Computed values

## BaMgAu in P4/nmm
HSE06 results
remark: doubtful: it includes the strain energy of another functional's geometry
E_f: -0.53 eV per atom

## InScAl2O6 in No. 8
LDA results
remark: doubtful: it includes the strain energy of another functional's geometry
E_f: -3.10 eV per atom

## Co2Cu3Al2 in R3m
SevenNet-l3i5 (machine-learned potential) results
E_f: -0.01 eV per atom

## YPd2ZnGa2 in No. 164
r2SCAN+SOC results
remark: doubtful: it includes the strain energy of another functional's geometry
E_f: -0.72 eV per atom

## rock-salt SrS in Fm-3m
HSE06 results
E_f: -2.34 eV per atom
measured: formation enthalpy -452.3 kJ/mol (298 K)

## Al3B4N6As in No. 160
HSE06 results
E_f: -0.73 eV per atom

## RhNiCuGa in No. 216
HSE06 results
remark: doubtful: it includes the strain energy of another functional's geometry
E_f: -0.43 eV per atom

## SrPd2As4 in No. 139
HSE06 results
E_f: -0.55 eV per atom